First-principles data

## trigonal Cd2AsI in P3m1, no. 156, free-standing 2D crystal, N = 2 layers
PBE+D3(BJ) results
average distance from each atom to its closest neighbor: 2.688 angstrom
out-of-plane distance between the outermost atoms: 11.73 angstrom
average layer-to-layer distance: 7.597 angstrom

## PdAuSn8 in C222, (010) surface, 5.8 Å film
DFT (PBEsol) results
average distance from each atom to its closest neighbor: 2.757 angstrom
film thickness (nucleus to nucleus): 2.739 angstrom
minimum atomic pair distance r_min: 2.747 angstrom

## NiZn, thin film exposing the (110) face, approx. thickness 8 Å, Hg instead of the outermost Zn
DFT (PBE) results
average distance from each atom to its closest neighbor: 2.513 angstrom
out-of-plane distance between the outermost atoms: 7.026 angstrom
substituent–host nearest-neighbor distance in the film: 2.650 angstrom

## orthorhombic In2GaAs3(100) surface in Imm2, no. 44, t_film = 4.2 Å
DFT (PBEsol) results
average distance from each atom to its closest neighbor: 2.482 angstrom
film thickness (nucleus to nucleus): 2.686 angstrom
minimum atomic pair distance r_min: 2.413 angstrom

## wurtzite ZnO(11-20) surface, t_film = 9.9 Å
DFT (PBE) results
average distance from each atom to its closest neighbor: 1.947 angstrom
film thickness (nucleus to nucleus): 8.222 angstrom
minimum atomic pair distance r_min: 1.882 angstrom

## zinc blende InSb(110) surface in F-43m, no. 216, t_film = 13.8 Å
DFT (PBEsol) results
average distance from each atom to its closest neighbor: 2.811 angstrom
film thickness (nucleus to nucleus): 12.13 angstrom
minimum atomic pair distance r_min: 2.798 angstrom

## orthorhombic ordered NiGe0.5Si0.5(100) surface in Pmn2_1, no. 31, t_film = 6.7 Å
DFT (PBEsol) results
average distance from each atom to its closest neighbor: 2.272 angstrom
film thickness (nucleus to nucleus): 5.115 angstrom
minimum atomic pair distance r_min: 2.225 angstrom

## CaZrS3 in Pnma, (010) surface, 3.7 Å film
DFT (PBEsol) results
average distance from each atom to its closest neighbor: 2.446 angstrom
film thickness (nucleus to nucleus): 3.194 angstrom
minimum atomic pair distance r_min: 2.346 angstrom

## tetragonal YSc2InN4(100) surface in I-4m2, no. 119, t_film = 11.5 Å
DFT (PBEsol) results
average distance from each atom to its closest neighbor: 2.216 angstrom
film thickness (nucleus to nucleus): 9.396 angstrom
minimum atomic pair distance r_min: 2.159 angstrom

## monoclinic MoP2(100) surface in C2/m, no. 12, t_film = 14.7 Å
DFT (PBEsol) results
average distance from each atom to its closest neighbor: 2.394 angstrom
film thickness (nucleus to nucleus): 12.97 angstrom
minimum atomic pair distance r_min: 2.210 angstrom

## cubic LiBeIrCu(110) surface in F-43m, no. 216, t_film = 5.9 Å
DFT (PBEsol) results
average distance from each atom to its closest neighbor: 2.335 angstrom
film thickness (nucleus to nucleus): 5.739 angstrom
minimum atomic pair distance r_min: 2.251 angstrom

## TaTiSi2, thin film exposing the (100) face, approximately 7 Å thick, indexed in the ordered unit cell, with V on the outermost Ti sites
DFT (PBE) results
average distance from each atom to its closest neighbor: 2.536 angstrom
out-of-plane distance between the outermost atoms: 5.437 angstrom
substituent–host nearest-neighbor distance in the film: 2.426 angstrom